DFT results

[r2SCAN] Pb3Nb4O13 (R3m): calculated Eg^dir = 3.20 eV, calculated band gap with SOC = 3.18 eV [expt.: Pb3Nb4O13 (phase not stated): band gap 2.95 eV]
[r2SCAN] Al₂La₃Si₂ (#71): product of resistivity and electron mean free path along the least favourable axis = 159 ×10⁻¹⁶ Ω m²
[r2SCAN] BaHf₂Mg₂O₇ (#139): formation energy = -3.41 eV/atom
[r2SCAN+rVV10] CoPSr (#129): Co quadrupolar coupling magnitude = 22.5 MHz, highest Co NQR frequency = 4.81 MHz, phosphorus electric field gradient (Vzz) = 0.77 ×10²¹ V/m², phosphorus electric field gradient (EFG) asymmetry parameter = 0.00
[r2SCAN] Au₃GeSr₂ (#25): germanium electric field gradient (Vzz) = 9.75 ×10²¹ V/m², germanium electric field gradient (EFG) asymmetry parameter = 0.34, Ge quadrupolar coupling magnitude = 46.2 MHz, highest Ge NQR frequency = 7.63 MHz
[r2SCAN] Ru₄V₅W (#123): V-3d N(EF) per eV per V atom = 1.18, W-5d N(EF) per eV per W atom = 0.22, Ru-4d N(EF) per eV per Ru atom = 0.52
[r2SCAN] HfTaC2 (R-3m): formation energy = -0.93 eV/atom
[r2SCAN] CrMgN₄Sr₂ (#59) (remark: elastically unstable): elastic stiffness C11 = 197 GPa, elastic stiffness C12 = 45.1 GPa, elastic stiffness C13 = 50.5 GPa, elastic stiffness C22 = 174 GPa, elastic stiffness C23 = 80.0 GPa, elastic stiffness C33 = 191 GPa